* Pt3Ag4 [C2/m, monoclinic]: DFT (r2SCAN) density 14.82 g/cm³, energy relative to competing phases 30 meV/atom, energy of cohesion 4.12 eV/atom, density of states at the Fermi energy 0.41 per eV per atom